Compound; Space group; Case; Method; Remark; Defect formation enthalpy with the Fermi energy at midgap [eV]; Favoured charge state with the Fermi energy at the middle of the band gap [e]
ordered Mg0.75Cd0.25Te; P-43m; Na_Mg, chemically ordered alloy, elemental reservoirs (Δμi = 0 for all species); rev-vdW-DF2 with HSE06 band edges; not checked against measurements; 0.94; -1